Computed values

Q: What does PBE give for CoCuSi2 [Pmn21, no. 31] (-1.5% (100) biaxial strain) (remark: doubtful)?
A: The strain normal to the (100) plane is 1.880 %.

Task: estimate the r2SCAN result for TaReSi [Ima2, no. 46] (+1.5% (100) biaxial strain).
Answer: strain normal to the (100) plane -1.868 %

Task: estimate the PBE result for Ga-I (+3.6% (100) biaxial strain).
Answer: strain normal to the (100) plane -3.796 %

Task: estimate the PBEsol result for Fe3C [Pnma] (-0.75% biaxial strain in the (100) plane) (remark: doubtful).
Answer: strain normal to the (100) plane 0.551 %